Within rev-vdW-DF2, the band of the twist of GeH2 bonded to two Si (mixed with the wag of GeH2 bonded to two Si; 2 modes per cell) at the reacting site before the step H* + H* → H2(g) (with one atom from each of two neighbouring top atoms that aren't dimerised (GeH-H and GeH-H); each site atom also has an outer H) on H/Si(001)-(2×1) (A_cell = 2.4 nm²) is found to have an intensity-weighted band center in the harmonic approximation of 551 cm⁻¹.

The band of the antisymmetric C-H stretch of CH3 bonded to N (the lower in wavenumber of 2 such; one mode per cell) at the reacting site after the step O-H* + SiMe3(NMe2) → O-SiMe2(NMe2)* + CH4 on amorphous SiO2 surface carrying 4.1 × 10¹⁴ OH/cm² (A_cell = 1.5 nm²) was studied in r²SCAN+rVV10 (remark: such values missed their lab check in r2SCAN+rVV10; one small patch, and a learned potential made the glass; noisy force constants; the product may have lower forms), where its harmonic frequency equals 3050 cm⁻¹, its Morse-estimated fundamental ν01 equals 2923 cm⁻¹ and its harmonic vibrational frequency upon H-to-D isotopic substitution equals 2258 cm⁻¹.